Computed values

With r2SCAN+rVV10, we obtain for Sn2BiNbO6 (space group R3) (+3% strain applied along the [11-20] axis) a direction-averaged hole mass mh (harmonic mean) of 0.617 m0, an E(ε) − E(0) of 5.302 meV per atom and a stress along the uniaxial loading direction (positive for tension) of 3.377 GPa.